First-principles data

[r2SCAN+rVV10] Th2HgTe (thorium mercury telluride) [Fm-3m], (110) slab: work function = 3.5 eV